Computed values

LaTaO4 [Cmc21], La 3d5/2 core level by DFT-HSE06 -> BE relative to the VBM 827.04 eV
stannite AZTS, inner-shell 3d5/2 electrons of Sn atoms by DFT-HSE06 -> BE relative to the VBM 483.14 eV
MgCrV(PO4)2F2 [P-1, no. 2], inner-shell 1s electrons of F atoms by r²SCAN+U -> BE relative to the VBM 685.02 eV
hafnium zirconate [P21, no. 4], inner-shell 1s electrons of O atoms, reference: IrO2, in space group 136 by DFT-r2SCAN -> BE relative to the VBM 527.95 eV, core-level shift -2.05 eV, initial-state contribution to the core-level shift -3.61 eV, final-state screening contribution to the chemical shift 1.56 eV
Ba3Y4O9 [R32], Y 3d5/2 core level by DFT-HSE06 -> BE relative to the VBM 152.70 eV
ZnInAlO4 [Cmcm, no. 63], inner-shell 2p electrons of Zn atoms, reference: zinc, in space group 194 by DFT-r2SCAN -> BE relative to the VBM 1020.19 eV, core-level shift -1.61 eV, initial-state contribution to the core-level shift -3.79 eV, final-state screening contribution to the chemical shift 2.18 eV
beryllium diphosphide [C2/c, no. 15], inner-shell 1s electrons of Be atoms, reference: beryllium, in space group 194 by DFT-r2SCAN -> BE relative to the VBM 111.08 eV, core-level shift -0.72 eV, initial-state contribution to the core-level shift -0.93 eV, final-state screening contribution to the chemical shift 0.21 eV
Zn(dca)2 [Pnma, no. 62], inner-shell 1s electrons of N atoms by DFT-HSE06 -> BE relative to the VBM 396.31 eV